Sr₂Ca₃IrPd (No. 2); r²SCAN+D3(BJ)+SOC (remark: doubtful: it includes the strain energy of another functional's geometry); mixing energy relative to Sr₂Ca₃Ir₂ and Sr₂Ca₃Pd₂ in the C2/m structure: -10.51 meV/atom